Task: estimate the r²SCAN result for KCoAu3(CN)6 in P312.
Answer: Vzz(Au) -85.6 ×10²¹ V/m², EFG asymmetry parameter η at the Au site 0.07, Au quadrupolar coupling constant CQ (absolute value) 1132 MHz and Au NQR frequency ν_NQR (highest line) 567 MHz